Computed values

r²SCAN gives the Ti-F pair (Ti on Mo's site and F off-centre on a vacant Mo site) in Mo [Im-3m] (108-site supercell, 2.06 Å apart, on lattice sites 3.15 Å apart, sharing 4 host neighbours, F beside 4 Mo) a shortest F-Mo distance of 2.33 Å and a displacement of F off the lattice site of 1.19 Å.